monoclinic Al5As3InN3 [Cm, #8]; PBEsol; near-Fermi-level density of states (DOS, window half-width ≈ 0.4 eV) 0.070 states/eV per atom
orthorhombic TaVFe intermetallic [Imma, #74]; r2SCAN+rVV10; near-Fermi-level density of states (DOS, window half-width ≈ 0.4 eV) 1.046 states/eV per atom
trigonal Ge2Pd6Sb [P31m, #157], Al on the Sb site (Al_Sb), on 1 of 6 sublattice sites; PBEsol; near-Fermi-level density of states (DOS, window half-width ≈ 0.4 eV) 0.216 states/eV per atom
monoclinic Ti2TaMoAl8 intermetallic [Pm, #6]; r2SCAN; near-Fermi-level density of states (DOS, window half-width ≈ 0.4 eV) 0.494 states/eV per atom
ZrTe [P-6m2], V substituting for Zr, 1 in 18; PBEsol; near-Fermi-level density of states (DOS, window half-width ≈ 0.4 eV) 0.353 states/eV per atom; spin polarization P close to the Fermi level 21.15 %; total spin moment ms of the cell 0.832 μ_B; largest local magnetic moment (spin contribution) 1.336 μ_B
Ni5In2Sn [Cmmm]; PBEsol (remark: doubtful: the average over energy may be far from the value at the Fermi level itself, and can even change the other way); near-Fermi-level density of states (DOS, window half-width ≈ 0.4 eV) 0.629 states/eV per atom
monoclinic Mo2Se7Ta2Te [Pm, #6]; r2SCAN+SOC; near-Fermi-level density of states (DOS, window half-width ≈ 0.4 eV) 0.521 states/eV per atom
1T-Se2Ti, Ir on the Ti site (Ir_Ti), on 1 of 9 sublattice sites; rVV10; near-Fermi-level density of states (DOS, window half-width ≈ 0.4 eV) 0.291 states/eV per atom